Calculated properties

We ran DFT (LDA) on double perovskite barium magnesium tungstate and found that its clamped-ion dielectric permittivity ε(∞) is 4.64.